Sr4Au3Sb in I4/mmm (ε_biax = +2% in the (001) plane) was studied in r2SCAN+SOC, where its volume equals 29.7 Å³ per atom. Ni2SbAsO8 in Imm2 was studied in DFT-r2SCAN, where its volume equals 9.8 Å³ per atom. Within DFT-PBEsol, Fe2WCSn in P4/mmm (ε_biax = -1% in the (001) plane) is found to have a volume of 12.5 Å³ per atom. NbMo2C2 in R-3m was studied in DFT-PBEsol, where its volume equals 11.8 Å³ per atom.